Calculated properties

With ωB97X-D3(BJ), we obtain for the transition state of the gas-phase reaction HfCpCl3 + cyclo[OSiH2OSiH2] → Hf(OSiH2OSiH2Cl)CpCl2 (singlet path; second reactant: a molecular model of a siloxane ring of two Si; surface modeled: silica) a Si-Cl distance (forming bond) of 2.25 Å and a Si-Cl Mayer bond order (forming bond) of 0.76.
Calculations on the third transition state in the aqueous cleavage of the Si-Cl bond of SiCl2(OH)-Cl by water (3 further explicit waters, in pure water, associative path; at this point: Si-Cl breaks) with B3LYP-D4/C-PCM yield a Si-Cl distance (bond to the leaving group) of 2.521 Å and a magnitude of the imaginary frequency of 82 cm-1.
Calculations on an intermediate formed when HfCl4 undergoes gas-phase ligand exchange with SiH2Cl2 to yield HfHCl3 and SiHCl3 (singlet, with both the old and the new bonds) with ωB97X-D3(BJ) yield a Si-Cl distance (bond that the reaction forms) of 2.12 Å and a Si-Cl Mayer bond order (bond that the reaction forms) of 0.97.
With ωB97X-D3(BJ), we obtain for the gas-phase oxidative addition IrCp + SiH2Cl2 → Ir(SiH2Cl)CpCl a Si-Cl distance (broken bond, in the product) of 3.12 Å, a Si-Cl Mayer bond order (broken bond, in the product) of 0.06, a Ir-Si distance (new bond in the product) of 2.34 Å, a Ir-Si Mayer bond order (new bond in the product) of 0.97, a Ir-Cl distance (new bond in the product) of 2.26 Å and a Ir-Cl Mayer bond order (new bond in the product) of 0.91.
Calculations on the initial complex of ScCl3 with SiH2I2 on the gas-phase ligand-exchange pathway to ScCl2I + SiH2ClI (singlet) with ωB97X-D3(BJ) yield a Si-Cl distance (bond that the reaction forms) of 3.39 Å and a Si-Cl Mayer bond order (bond that the reaction forms) of 0.06.
Calculations on the gas-phase reaction SiCl(CH3)3 + Si(NH2)(OSiH3)3 → Si(CH3)3(NHSi(OSiH3)3) + HCl (second reactant: a molecular model of an amino group on oxide; surface modeled: silicon oxynitride) with ωB97X-D3(BJ) yield a Si-Cl distance (reacting bond in the first reactant) of 2.08 Å, a Si-Cl Mayer bond order (reacting bond in the first reactant) of 1.09, a Hirshfeld charge on the Si in the first reactant of 0.39 e, a H-N distance (reacting bond in the second reactant) of 1.01 Å and a H-N Mayer bond order (reacting bond in the second reactant) of 0.93.
With ωB97X-D3(BJ), we obtain for the transition state of the gas-phase abstraction SiCl4 + CH3 → SiCl3 + CH3Cl (doublet path) a Si-Cl distance (breaking bond) of 2.39 Å, a Si-Cl Mayer bond order (breaking bond) of 0.70, a C-Cl distance (forming bond) of 1.95 Å and a C-Cl Mayer bond order (forming bond) of 0.65.
With ωB97X-D3(BJ), we obtain for the saddle point for the gas-phase CuCl + Si2H6 → CuH + SiH3SiH2Cl ligand-exchange reaction (singlet path) a Si-Cl distance (forming bond) of 2.77 Å and a Si-Cl Mayer bond order (forming bond) of 0.30.
Calculations on the saddle point for the gas-phase BCl3 + Si2H6 → BHCl2 + SiH3SiH2Cl ligand-exchange reaction (singlet path) with ωB97X-D3(BJ) yield a Si-Cl distance (forming bond) of 2.39 Å and a Si-Cl Mayer bond order (forming bond) of 0.55.
With ωB97X-D3(BJ), we obtain for gaseous SiCl2(SH) (name: dichloro(sulfanyl)silicon) a Si-Cl distance (center to ligand) of 2.044 Å, a Si-S distance of 2.118 Å, a Cl-Si-Cl angle of 109 degrees, a smallest Cl-Si-S angle of 105 degrees and a largest Cl-Si-S angle of 112 degrees.
With B3LYP-D4/C-PCM, we obtain for the first intermediate in the aqueous cleavage of the Si-Cl bond of SiCl2(OH)-Cl by water (helped by HF) (3 further explicit waters, etchant at 1 mol/L, associative path; at this point: adduct) a Si-Cl distance (bond to the leaving group) of 2.101 Å.
With ωB97X-D3(BJ), we obtain for the transition state of the gas-phase ligand exchange WO2Cl2 + SiH3N(CH3)2 → WO2(N(CH3)2)Cl + SiH3Cl (singlet path) a Si-Cl distance (forming bond) of 2.14 Å and a Si-Cl Mayer bond order (forming bond) of 0.89.
Calculations on the gas-phase oxidative addition Ru(PhEt) + SiH2Cl2 → Ru(SiH2Cl)(PhEt)Cl (PhEt: ethylbenzene) with ωB97X-D3(BJ) yield a Si-Cl distance (broken bond, in the product) of 3.05 Å, a Si-Cl Mayer bond order (broken bond, in the product) of 0.05, a Ru-Si distance (new bond in the product) of 2.27 Å, a Ru-Si Mayer bond order (new bond in the product) of 0.90, a Ru-Cl distance (new bond in the product) of 2.35 Å and a Ru-Cl Mayer bond order (new bond in the product) of 0.79.
With ωB97X-D3(BJ), we obtain for the SiCl3(CH2CH2CH3) + Si(NH2)4 → SiCl2(NH2)(CH2CH2CH3) + SiCl(NH2)3 transition state (gas phase) (singlet path; second reactant: a molecular model of an amino group; surface modeled: silicon nitride) a Si-Cl distance (breaking bond) of 2.81 Å, a Si-Cl Mayer bond order (breaking bond) of 0.31, a Si-N distance (breaking bond) of 1.88 Å, a Si-N Mayer bond order (breaking bond) of 0.76, a Si-N distance (forming bond) of 1.83 Å and a Si-N Mayer bond order (forming bond) of 0.91.
With ωB97X-D3(BJ), we obtain for the abstraction SiH2Cl2(g) + SiCl3(g) → SiH2Cl(g) + SiCl4(g) a Si-Cl distance (reacting bond in the first reactant) of 2.04 Å, a Si-Cl Mayer bond order (reacting bond in the first reactant) of 1.18 and a Hirshfeld charge on the Si in the first reactant of 0.35 e.
With ωB97X-D3(BJ), we obtain for the gas-phase reaction SiCl3(CH2CH2CH3) + SiH(NH2)3 → SiHCl2(CH2CH2CH3) + SiCl(NH2)3 (second reactant: a molecular model of a hydride on nitride; surface modeled: silicon nitride) a Si-Cl distance (reacting bond in the first reactant) of 2.04 Å, a Si-Cl Mayer bond order (reacting bond in the first reactant) of 1.20, a Hirshfeld charge on the Si in the first reactant of 0.36 e, a Si-H distance (reacting bond in the second reactant) of 1.49 Å, a Si-H Mayer bond order (reacting bond in the second reactant) of 0.95 and a Hirshfeld charge on the Si in the second reactant of 0.42 e.